Calculated properties

Within r2SCAN with HSE06 band edges, Y3Ge5 on AlN(000-1) (remark: this method failed its lab check) is found to have an electron injection barrier of 2.52 eV and a hole injection barrier of 3.09 eV.
diamond (001) covered by YGa$_{6}$ was studied in r²SCAN, where its interfacial energy equals 3.68 J/m².
Within r2SCAN+rVV10 with HSE06 band edges, SnO (001) deposited on ScNiSb (100) is found to have a barrier height for holes going from SnO to ScNiSb of -0.46 eV and a barrier height for electrons going from ScNiSb to SnO of -0.57 eV.
Within r2SCAN+rVV10, SrBr$_{2}$ (001) on top of AgAlS$_{2}$ (101) is found to have a work of separation per unit area of 0.59 J/m², a shortest interfacial contact distance of 2.38 angstrom and an interface dipole Δ of -0.71 eV.
a Mo$_{3}$Ir gate electrode on a-HfSiO$_{4}$ was studied in r²SCAN (remark: a learned potential made the glass), where its electrode work function (WF) after interface cleavage equals 4.074 eV and its unrelaxed W$_{sep}$ equals 1.607 J/m².
Within r2SCAN with HSE06 band edges, V3Sn on InGaAs2(001) (remark: this method failed its lab check) is found to have an electron injection barrier of 0.02 eV and a hole injection barrier of 0.50 eV.
cubic Tl2PtCl6(100) with a cubic Sc2O3(100) overlayer was studied in r2SCAN+rVV10, where its work of separation per unit area equals 0.93 J/m², its shortest interfacial contact distance equals 2.28 angstrom and its interface dipole Δ equals -0.76 eV.
Cu2O (Pn-3m) was studied in HSE, where its calculated SOC-corrected band gap equals 1.96 eV. When Cu2O (Pn-3m) is measured, the band gap is 2.17 eV (0 K).
monoclinic Ga$_{2}$O$_{3}$ (100) on top of InN (11$\bar{2}$0) was studied in r2SCAN+rVV10, where its work of separation per unit area equals 0.89 J/m², its shortest interfacial contact distance equals 2.05 angstrom and its interface dipole Δ equals 0.33 eV.
CdSnAs$_{2}$ (110) deposited on GaSb (110) was studied in r2SCAN+rVV10 (remark: not checked against measurements), where its barrier height for holes going from CdSnAs$_{2}$ to GaSb equals -0.56 eV and its barrier height for electrons going from GaSb to CdSnAs$_{2}$ equals -0.85 eV.
Within r2SCAN with HSE06 band edges, 6H-SiC (000$\bar{1}$) covered by ScCu (remark: this method failed its lab check) is found to have an electron injection barrier of 0.83 eV and a hole injection barrier of 2.08 eV.
Within r2SCAN+rVV10, a Ru (0001) coating on diamond-structured C (001) is found to have an equilibrium interfacial distance d$_{0}$ of 1.99 angstrom.